First-principles data

According to DFT (r2SCAN), LaBC5 (Cmcm) has a formation energy from the elements of -0.3 eV atom⁻¹.
At the r²SCAN+rVV10 level, 3R graphite (C) shows a formation energy from the elements of 0.0 eV atom⁻¹. As measured, C (diamond, Fd-3m) has a formation enthalpy of 0.4532 kcal/mol, or 0.01965 eV/atom (298 K, relative to graphite).